DFT results

1. amorphous indium zinc oxide with an atomic In:Zn ratio of 2:1, O atom (bonded to 4 In at 2.12 to 2.55 Å), defect-free, quenched sample 6: HSE06 on r2SCAN geometries (remark: such values missed their lab check; a learned potential made the glass) ¹⁷O quadrupole coupling C_Q (eQV_zz/h) 2.17 MHz
2. amorphous gallium zinc oxide with an atomic Ga:Zn ratio of 5:1, O atom (bonded to 3 Ga; 3.52 Å from the defect) at interstitial H (charge +1; as a hydroxyl; nearest metals Ga at 2.3 Å, Ga at 2.4 Å, Ga at 2.7 Å, Ga at 2.9 Å and Ga at 3.0 Å): r2SCAN (remark: such values missed their lab check; a learned potential made the glass) ¹⁷O quadrupole coupling C_Q (eQV_zz/h) 4.68 MHz, asymmetry parameter of the nuclear quadrupole interaction 0.72
3. amorphous InGaZnO4 with a low mass density of 4.75 g cm⁻³, O atom (bonded to 1 In and 2 Ga; 3.52 Å from the defect) at an O vacancy with one H 4.3 Å away (charge +1; as H on metal; the missing O was bonded to 2 In and 1 Ga; the metals nearest to the vacant site are Ga at 1.9 Å, In at 2.4 Å, In at 2.9 Å, Zn at 3.3 Å and Zn at 4.0 Å): LAK on r2SCAN geometries (remark: such values missed their lab check; a learned potential made the glass) ¹⁷O quadrupole coupling C_Q (eQV_zz/h) 4.74 MHz
4. amorphous In-Ga-Zn oxide (In:Ga:Zn = 3:1:1), O atom (bonded to 4 In at 2.10 to 2.40 Å), defect-free, quenched sample 6: r2SCAN (remark: such values missed their lab check; a learned potential made the glass) ¹⁷O quadrupole coupling C_Q (eQV_zz/h) 1.96 MHz, asymmetry parameter of the nuclear quadrupole interaction 0.87
5. amorphous gallium zinc oxide with an atomic Ga:Zn ratio of 2:1, O atom (bonded to 2 Ga and 1 Zn; to 2 Ga and 2 Zn without the defect; 3.85 Å from the defect) at interstitial H (charge +1; as a hydroxyl; nearest metals Zn at 2.4 Å, Zn at 2.5 Å, Ga at 2.6 Å, Zn at 2.7 Å and Ga at 3.0 Å): HSE06 on r2SCAN geometries (remark: such values missed their lab check; a learned potential made the glass; includes a lasting rearrangement of the glass) ¹⁷O quadrupole coupling C_Q (eQV_zz/h) 3.96 MHz
6. amorphous In-Ga-Zn oxide (In:Ga:Zn = 1:3:6), O atom (bonded to 1 In, 1 Ga and 2 Zn; to 1 In, 1 Ga and 1 Zn without the defect; 2.98 Å from the defect) at an O vacancy (charge +2; the missing O was bonded to 1 Ga and 2 Zn; nearest metals Zn at 2.3 Å, Zn at 2.4 Å, Zn at 2.9 Å, Ga at 3.0 Å and Ga at 3.1 Å): r2SCAN (remark: such values missed their lab check; a learned potential made the glass; includes a lasting rearrangement of the glass; the sign means little, as η is near 1) ¹⁷O quadrupole coupling C_Q (eQV_zz/h) 3.32 MHz, asymmetry parameter of the nuclear quadrupole interaction 0.98
7. amorphous In-Ga-Zn oxide (In:Ga:Zn = 1:4:1), O atom (bonded to 1 In, 1 Ga and 1 Zn at 1.82 to 2.12 Å), defect-free, quenched sample 8: HSE06 on r2SCAN geometries (remark: such values missed their lab check; a learned potential made the glass) ¹⁷O quadrupole coupling C_Q (eQV_zz/h) 5.41 MHz
8. amorphous In-Ga-Zn-O (In:Ga:Zn = 3:2:1), O atom (bonded to 2 In and 1 Ga; 2.62 Å from the defect) at interstitial H (charge -1; as a hydroxyl; nearest metals In at 2.6 Å, In at 2.6 Å, Ga at 2.7 Å, In at 2.7 Å and Ga at 3.0 Å): HSE06 on r2SCAN geometries (remark: such values missed their lab check; a learned potential made the glass; it may ionize in a larger cell; metals trap two of the electrons, and in HSE06 such forms are almost never as stable as charge +1) ¹⁷O quadrupole coupling C_Q (eQV_zz/h) 5.98 MHz
9. amorphous indium zinc oxide with an atomic In:Zn ratio of 1:3, O atom (bonded to 3 In and 1 Zn; 3.83 Å from the defect) at interstitial H (charge +1; as a hydroxyl; nearest metals Zn at 2.3 Å, Zn at 2.4 Å, In at 2.6 Å, In at 2.8 Å and In at 2.9 Å): LAK on r2SCAN geometries (remark: such values missed their lab check; a learned potential made the glass) ¹⁷O quadrupole coupling C_Q (eQV_zz/h) 2.15 MHz
10. amorphous indium zinc oxide with an atomic In:Zn ratio of 1:2, O atom (bonded to 1 In and 3 Zn; 3.22 Å from the defect) at an O vacancy holding one H (charge +1; as H on metal; the missing O was bonded to 3 In and 2 Zn; nearest metals Zn at 1.9 Å, In at 2.1 Å, In at 2.5 Å, In at 2.7 Å and Zn at 2.7 Å): r2SCAN (remark: such values missed their lab check; a learned potential made the glass; the sign means little, as η is near 1) ¹⁷O quadrupole coupling C_Q (eQV_zz/h) -2.61 MHz, asymmetry parameter of the nuclear quadrupole interaction 0.92
11. amorphous In-Ga-Zn-O (In:Ga:Zn = 4:1:1), O atom (bonded to 3 In and 1 Ga at 1.95 to 2.20 Å), defect-free, quenched sample 5: HSE06 on r2SCAN geometries (remark: such values missed their lab check; a learned potential made the glass) ¹⁷O quadrupole coupling C_Q (eQV_zz/h) 2.95 MHz
12. amorphous In-Ga-Zn-O (In:Ga:Zn = 1:1:2), O atom (bonded to 1 Ga and 3 Zn; 2.67 Å from the defect) at an O vacancy (charge +2; the missing O was bonded to 4 Zn; nearest metals Zn at 1.9 Å, Zn at 2.2 Å, Zn at 2.4 Å, Zn at 2.7 Å and Zn at 2.9 Å): LAK on r2SCAN geometries (remark: such values missed their lab check; a learned potential made the glass) ¹⁷O quadrupole coupling C_Q (eQV_zz/h) -2.80 MHz